Simulation summary

| formula | symmetry | case | method | remark | result |
|---|---|---|---|---|---|
| tetragonal Be2Zn3SSe4 | I-4m2 | neutral Zn on the S site, calculated in a cell of 50 atoms | GGA-PBEsol | - | cell spin magnetic moment 2 μB; largest single-site spin moment (m_max) 0.212 μB |
| rhombohedral Na2TlBiI6 | R3 | neutral I vacancy (site 1 of 2), calculated in a cell of 30 atoms | MVS | - | cell spin magnetic moment 1.017 μB; largest single-site spin moment (m_max) 0.459 μB |
| monoclinic aluminum niobate | - | Hf at the Al position, x_Hf = 25% | GGA-PBEsol | doubtful | cell spin magnetic moment 0.173 μB |
| cubic ordered Mg0.25Zn0.75S | P-43m | As at the S position, on 1 of 16 sublattice sites | LDA+U | - | cell spin magnetic moment 1 μB; largest single-site spin moment (m_max) 0.305 μB |
| wurtzite-stannite Ag2HgSnSe4 | - | Mo at the Ag position, on 1 of 8 sublattice sites | r2SCAN meta-GGA | - | cell spin magnetic moment 1 μB; largest single-site spin moment (m_max) 0.791 μB |
| LaIn2BiSe4 | P2/m | As substituting for Se (next to 2 Bi, 3 In and 1 La), 1 in 16 | GGA-PBEsol | doubtful | cell spin magnetic moment 0.325 μB; largest single-site spin moment (m_max) 0.077 μB |
| tetragonal ordered Sn0.5Ge0.5O | P4/nmm | Al at the Sn position, on 1 of 8 sublattice sites | rVV10 | doubtful: the moment doesn't fit the electron count, so bands are partly filled on this k-mesh | cell spin magnetic moment 0.852 μB; largest single-site spin moment (m_max) 0.059 μB |
| monoclinic Ba2WO3F4 | Cc | As at the O position (site 3 of 3), on 1 of 12 sublattice sites | r2SCAN meta-GGA | - | cell spin magnetic moment 1 μB; largest single-site spin moment (m_max) 0.447 μB |
| zinc silicate-V | Imma | Ni at the Si position, on 1 of 4 sublattice sites | r2SCAN+rVV10 | - | cell spin magnetic moment 4 μB; largest single-site spin moment (m_max) 1.956 μB |
| orthorhombic Na2FeSe2 | Ibam | neutral Na vacancy, calculated in a cell of 30 atoms | GGA-PBEsol | not the ground state | cell spin magnetic moment 23 μB; largest single-site spin moment (m_max) 3.146 μB |
| titanium dioxide(B) | C2/m | Bi at the Ti position (5-fold site), on 1 of 12 sublattice sites | PBEsol+U | - | cell spin magnetic moment 0.999 μB; largest single-site spin moment (m_max) 0.182 μB |
| triclinic ordered RbSbS0.5Se1.5 | P1 | Bi at the Se position (site 2 of 3), on 1 of 12 sublattice sites | GGA-PBEsol | - | cell spin magnetic moment 1 μB; largest single-site spin moment (m_max) 0.284 μB |
| cubic indium germanate | - | Sr at the In position, on 1 of 8 sublattice sites | GGA-PBEsol | - | cell spin magnetic moment 1 μB; largest single-site spin moment (m_max) 0.065 μB |
| argutite (germanium dioxide) | - | Rh at the Ge position, on 1 of 16 sublattice sites | r2SCAN meta-GGA | - | cell spin magnetic moment 1 μB; largest single-site spin moment (m_max) 0.555 μB |
| trigonal Rh7Ni2 | P-31m | Pt at the Ni position, on 1 of 6 sublattice sites | r2SCAN+rVV10 | doubtful | cell spin magnetic moment 11.56 μB |
| In2Al4N5As | P3m1 | Pb substituting for In (site 2 of 2), 1 in 8 | MS-PBEl | doubtful | cell spin magnetic moment 0.126 μB; largest single-site spin moment (m_max) 0.048 μB |
| triclinic FeRh2Se4 | P-1 | Au at the Fe position, on 1 of 4 sublattice sites | r2SCAN meta-GGA | doubtful: the moment doesn't fit the electron count, so bands are partly filled on this k-mesh | cell spin magnetic moment 3.57 μB; largest single-site spin moment (m_max) 3.319 μB |
| trigonal Pb6S5Se | P-3m1 | N at the S position (site 2 of 3), on 1 of 15 sublattice sites | GGA-PBEsol | doubtful | cell spin magnetic moment 0.392 μB; largest single-site spin moment (m_max) 0.040 μB |
| tetragonal AlBAs2 | P-4m2 | C at the B position, on 1 of 8 sublattice sites | HISS | doubtful | cell spin magnetic moment 0.500 μB; largest single-site spin moment (m_max) 0.098 μB |
| monoclinic ordered Ba0.25Sr0.75ZrO3 | Pm | neutral Sr vacancy (site 1 of 3), calculated in a cell of 40 atoms | GGA-PBEsol | - | cell spin magnetic moment 2 μB; largest single-site spin moment (m_max) 0.160 μB |
| monoclinic ordered Hf0.75Ti0.25O2 | Pm | La at the Hf position (site 3 of 3), on 1 of 12 sublattice sites | r2SCAN meta-GGA | - | cell spin magnetic moment 1 μB; largest single-site spin moment (m_max) 0.468 μB |
| geikielite (MgTiO3) | R-3 | Cu substituting for Ti, 7.14% Cu | r2SCAN meta-GGA | - | cell spin magnetic moment 1 μB; largest single-site spin moment (m_max) 0.553 μB |
| monoclinic NbAs2 (niobium diarsenide) | C2/m | Cr at the Nb position, x_Cr = 6.25% | AM05 | doubtful: the moment doesn't fit the electron count, so bands are partly filled on this k-mesh | cell spin magnetic moment 0.862 μB; largest single-site spin moment (m_max) 1.128 μB |
| monoclinic Ga3Al4BN8 | Cm | Pb at the Ga position (site 2 of 2), on 1 of 12 sublattice sites | r2SCAN+rVV10 | - | cell spin magnetic moment 1 μB; largest single-site spin moment (m_max) 0.221 μB |
| moissanite-6H (silicon carbide) | - | Cr at the Si position (site 3 of 3), on 1 of 24 sublattice sites | r2SCAN meta-GGA | - | cell spin magnetic moment 2 μB; largest single-site spin moment (m_max) 1.830 μB |
| trigonal NaGeP | P3m1 | neutral Ge on the P site, calculated in a cell of 72 atoms | r2SCAN+D3(BJ)-ATM | - | cell spin magnetic moment 1 μB; largest single-site spin moment (m_max) 0.127 μB |
| α-CaB2H8 | Fddd | neutral H vacancy (site 1 of 2), calculated in a cell of 44 atoms | r2SCAN meta-GGA | - | cell spin magnetic moment 1 μB |
| ferroelectric lithium niobate | R3c | Ga at the Nb position, on 1 of 8 sublattice sites | PBEsol+U | - | cell spin magnetic moment 1.999 μB; largest single-site spin moment (m_max) 0.461 μB |
| orthorhombic copper zinc silicon sulfide | - | Cr at the Si position, on 1 of 4 sublattice sites | r2SCAN meta-GGA | - | cell spin magnetic moment 2 μB; largest single-site spin moment (m_max) 2.255 μB |
| rhombohedral LaScBi2O6 | R3 | P at the O position (site 2 of 2), on 1 of 24 sublattice sites | GGA-PBEsol | - | cell spin magnetic moment 1 μB; largest single-site spin moment (m_max) 0.298 μB |
| pyrite-type iron(II) fluoride | - | Al at the Fe position, on 1 of 16 sublattice sites | r2SCAN meta-GGA | - | cell spin magnetic moment 59 μB; largest single-site spin moment (m_max) 3.589 μB |
| monoclinic Cd3S2Te | Cm | Mn at the Cd position (next to 3 S and 1 Te), on 1 of 15 sublattice sites | r2SCAN+rVV10 | - | cell spin magnetic moment 5 μB; largest single-site spin moment (m_max) 4.354 μB |